DFT results

[PBEsol ΔSCF on HSE06 geometries] HfO₂/Si(001) interface, O atom (bonded to 2 Si at 1.59 to 1.67 Å with an angle of 144°; 1.6 Å from the defect's centre; 0.2 Å into the Si from the interface) at a Si dangling bond (backed by two Si and one O) (charge +1; 1.1 Å into the Si from the interface) in a stack (remark: atoms' shifts narrowly missed their lab check; one small model of the interface): core-level O 1s binding-energy shift (relative to the same atom without the defect) = 0.48 eV, initial-state part of the O 1s shift (relative to the same atom without the defect) = 0.76 eV, final-state (screening) part of the O 1s shift (relative to the same atom without the defect) = -0.28 eV
[PBEsol ΔSCF on r²SCAN geometries] bixbyite indium oxide (No. 206), substitutional Se impurity at the O site, charge +2, atom: O with 1 Se at 1.84 Å and 2 In at 2.26 Å, 1.8 Å from the defect (remark: such values missed their lab check): core-level O 1s binding-energy shift (relative to the perfect crystal) = 1.97 eV